Computed values

We ran LAK with a full core hole on r²SCAN geometries on an O atom (neighbours Ga at 1.81 Å (which has 4 O), Zn at 1.94 Å (4 O), Ga at 1.98 Å (4 O); 2.94 Å from the defect) at an O vacancy (charge 0; the missing O was bonded to 1 In, 1 Ga and 2 Zn; nearest metals Ga at 1.6 Å, Zn at 1.7 Å, In at 2.4 Å, Zn at 2.6 Å and Zn at 3.3 Å) in a-InGaZnO (In:Ga:Zn = 1:1:4) (1 eV broadening, energies calibrated against the measured ZnO peak) (remark: such values missed their lab check; a learned potential made the glass) and found that its leading-edge position of the O K-edge XAS at σ_abs = 0.25 Mb is 531.86 eV, its O K-edge XAS intensity-weighted average energy (IWAE, 528–548 eV) is 538.81 eV, its location of the 1st of 3 maxima in the O K-edge absorption cross-section is 533.8 eV, its energy of the 2nd of 3 maxima in the oxygen K-edge X-ray absorption spectrum is 537.3 eV and its energy of the 3rd of 3 absorption maxima at the oxygen K edge is 545.6 eV. We ran PBE0-D3(BJ) on the gas-phase reaction PCl2(hmds) → PCl2 + hmds (hmds: bis(trimethylsilyl)amido) (remark: not checked against measurements) and found that its bond dissociation enthalpy (BDE) at 298 K is 347.2 kJ mol⁻¹ and its reaction entropy change at 298 K, 1 bar is 222 J/(mol K). We ran r²SCAN+rVV10 on the reaction O-[C3H9Si]* + Ru(EtCp)2 → O-Ru(EtCp)* + [C3H9Si]EtCp (Ru(EtCp)2 = bis(ethylcyclopentadienyl)ruthenium) at a full inhibitor layer of (dimethylamino)trimethylsilane (bound by SiMe3(NMe2) + H* → SiC3H9* + C2H7N; 2.5 per nm²) on α-cristobalite SiO2(101) slab terminated by single silanols at a coverage of 4.9 nm⁻² (A = 1.63 nm² per cell) (remark: not checked against measurements; from a constrained structure, not a true saddle) and found that its apparent activation energy relative to the separated reactants is 4.47 eV and its activation barrier from the adsorbed state is 5.10 eV. We ran HSE06 on r²SCAN geometries on an O atom (bonded to 2 Ga and 1 Zn; 3.86 Å from the defect) at interstitial H (charge -1; as a hydroxyl; nearest metals Zn at 2.6 Å, In at 2.8 Å, Ga at 2.9 Å, Ga at 2.9 Å and In at 3.1 Å) in a-InGaZnO4 at a low density of 5.53 g/cm³ (remark: such values missed their lab check; a learned potential made the glass; it may ionize in a larger cell; metals trap two of the electrons, and in HSE06 such forms are almost never as stable as charge +1; the sign means little, as η is near 1) and found that its ¹⁷O quadrupolar coupling constant C_Q is -5.77 MHz. We ran r²SCAN + harmonic transition-state theory on a regular O atom near the interface of amorphous HfO2 on amorphous InGaZn4O7 (2.9 Å into the amorphous InGaZn4O7 from interface 2, total charge +1, reaction: O-H → H on another O, sought towards the channel's middle) (remark: one path at one site in one model; the reactants have a lower arrangement; only H's modes are counted; no tunnelling; not checked against measurements) and found that its factor by which the forward reaction is faster with hydrogen than with deuterium at 125 °C is 3.9 and its factor by which the forward reaction is faster with hydrogen than with deuterium at 400 °C is 2.4. We ran r²SCAN+rVV10 on a freestanding ZrO2 membrane with (101) faces and 8 cation layers, derived from the polar oIII polymorph (Pca2_1) (polar axis along c, 4 H2O adsorbed on each surface and 1 H⁺ transferred from the positive to the negative surface per 37 Å² cell) (remark: not checked against measurements; some molecules are loosely bound and turn easily; sensitive to the arrangement of H; the k-mesh can miss a band edge) and found that its E_vac − E_CBM(bulk) at the positive polar face is 2.02 eV and its E_ea relative to the bulk conduction-band edge (negatively polarised face) is 0.73 eV. We ran LAK on r²SCAN geometries on an O atom (bonded to 2 In and 1 Ga at 1.92 to 2.14 Å) in amorphous In-Ga oxide (In:Ga = 1:2) (defect-free, quenched sample 2) (remark: such values missed their lab check; a learned potential made the glass) and found that its ¹⁷O quadrupolar coupling constant C_Q is 5.17 MHz. We ran transition-state theory on ωB97M-V//PBE0-D3(BJ) on the gas-phase reaction BiH2(OtBu) → BiH2(OH) + Me2C=CH2 (remark: not checked against measurements) and found that its log10 k∞ (s⁻¹) at 200 °C is -12.9, its log10 k∞ (s⁻¹) at 300 °C is -8.3 and its log10 k∞ (s⁻¹) at 400 °C is -5.0.